Computed values

DD-RSH-CAM run on tetragonal Cs2POF5 [I4mm] finished: calculated band gap Eg = 10.10 eV
SCAN run on orthorhombic ordered Sn0.5Ge0.25Si0.25 [Pmm2] (remark: doubtful: it includes the strain energy of another functional's geometry) finished: enthalpy of formation = 0.14 eV per atom
vdW-DF-cx run on rhombohedral ordered ScSe0.5Te0.5 [R-3m] finished: density of states N(E) averaged over approximately EF ± 0.2 eV = 0.591 states/eV per atom, average vF = 3.179 10⁵ m/s
LDA run on BaSrZn [P4/mmm] finished: enthalpy of formation = -0.11 eV per atom
PBEsol run on rhombohedral Sc2SnO [R-3m] finished: electrical resistivity at 300 K = 22.4 μΩ cm
LDA run on tetragonal LiIn2SbS2 [I-4m2], constrained to the LiIn2AsS2 lattice finished: density of states N(E) averaged over approximately EF ± 0.2 eV = 0.108 states/eV per atom
r²SCAN run on TaNb2Ru6Pt3 [C2/m] finished: enthalpy of formation = -0.47 eV per atom
optB88-vdW run on L21 CrCo2Al, (001) plane strained biaxially by +2%, remaining dimensions unchanged finished: net magnetic moment μ = 0.75 μB per atom; vs observed: unstrained CrCo2Al (Fm-3m): saturation moment per atom 0.388 μB (ground state)